First-principles data

## tetragonal Cs₂MgH₄ (space group #139)
DD-RSH-CAM results
calculated band gap E_g: 5.19 eV

## tetragonal Cu₂InGaSe₄ (space group #82)
HSE06 hybrid DFT results
calculated band gap E_g: 1.10 eV

## trigonal MgCd₂S₃ (space group #164)
HSE06 hybrid DFT results
calculated band gap E_g: 1.91 eV

## cubic NiCu₄Sn (space group #216)
AM05+SOC results
calculated band gap E_g: 0.00 eV

## hexagonal Na₂Ag₂SeTe (space group #187)
r2SCAN0 results
calculated band gap E_g: 1.44 eV

## rhombohedral Pd₃O₈ (space group #148), on the lattice of Ni3O8
DFT-LDA results
calculated band gap E_g: 0.00 eV

## monoclinic CaGaH₅ (space group #4), +1% biaxial strain in the (001) plane
HSE06 hybrid DFT results
calculated band gap E_g: 3.33 eV

## orthorhombic SiGe (space group #51), at 2 GPa
TASK results
calculated band gap E_g: 0.81 eV
experimental value: Si0.5Ge0.5 (alloy, amorphous): optical gap 1.43 eV (film, hydrogenated a-Si,Ge:H, about 50 at.% Ge, magnetron sputtered, Tauc plot)

## tetragonal AlP (space group #136)
DFT-LDA results
calculated band gap E_g: 1.62 eV
experimental value: AlP (F-43m): band gap 2.45 eV (300 K)

## trigonal TiPt₂S₂Se₄ (space group #156)
r2SCAN+D3(BJ) results
calculated band gap E_g: 0.00 eV

## rhombohedral InAlS₃ (space group #155)
TPSS results
calculated band gap E_g: 1.74 eV

## cubic Cs₂AgRhCl₆ (space group #225), on the lattice of Cs2KRhCl6
TASK results
calculated band gap E_g: 1.23 eV